dissociation of adsorbed CH3CHC into adsorbed CH2CHC and H on Ru(0001) | RPBE//rev-vdW-DF2 | activation barrier relative to the adsorbed reactant 0.88 eV